Calculations on Lu2B [Fm-3m] with GGA-PBEsol yield a density of 10.27 g/cm³, a mean distance to the nearest neighbour of 2.666 Å, a lattice constant a of 6.157 Å and a mean distance from the Lu site to its 3 nearest neighbours of 2.666 Å.

Calculations on PbSi₇C₈ [F4̄3m, No. 216] with r²SCAN yield a density of 4.640 g/cm³, a mean distance to the nearest neighbour of 1.906 Å, a lattice constant a of 8.945 Å and a mean distance from the Pb site to its 4 nearest neighbours of 2.127 Å.

With r2SCAN+D3(BJ), we obtain for SnMoS4 [Pm] a density of 4.623 g/cm³, a mean distance to the nearest neighbour of 2.444 Å, a lattice constant a of 6.183 Å, a lattice constant b of 3.369 Å, a lattice constant c of 6.283 Å and a β of the conventional cell of 109.8 °.

Calculations on Au₃As (gold arsenide) [Pm3̄m, No. 221] with HSE yield a density of 9.336 g/cm³, a mean distance to the nearest neighbour of 2.455 Å, a lattice constant a of 4.911 Å and a mean distance from the Au site to its 2 nearest neighbours of 2.455 Å.